Calculated properties

[r2SCAN+rVV10 with HSE06 band edges] Ba2TeSe2 [I4/mmm], I on Se's site, in the growth that favours it most: formation energy with Fermi level in mid gap = 1.21 eV